wurtzite AlN doped with 33.3% Y on the cation sites ((0001) epitaxial film, 0% biaxial strain, alloy modeled by one Al32Y16N48 SQS) was studied in r2SCAN+rVV10, where its mean dimensionless internal parameter, u equals 0.3931.